DFT results

compound & space group & case & theory & result & experiment \\
\hline
rhombohedral Sc$_{2}$SbS & R$\bar{3}$m & - & GGA-PBEsol & bulk elastic modulus 87 GPa & - \\
chalcopyrite zinc silicon arsenide & - & -2.4% biaxial strain in the (110) plane & PBEsol+D3(BJ) & calculated energy gap 0.9 eV & unstrained ZnSiAs2 (chalcopyrite, I-42d): band gap = 1.7 eV (298 K) \\
monoclinic HfSnSe$_{2}$Te$_{2}$ & Cm & on the lattice of HfTiSe2Te2 & r2SCAN+D3(BJ) & bulk elastic modulus 46 GPa & - \\
trigonal Ir$_{3}$Si$_{2}$ & P$\bar{3}$m1 & -2% biaxial strain in the (0001) plane & MACE-MPA-0 (machine-learned potential) & strain-induced change in total energy 12.23 meV/atom; mean in-plane stress (negative in compression) -6.865 GPa & - \\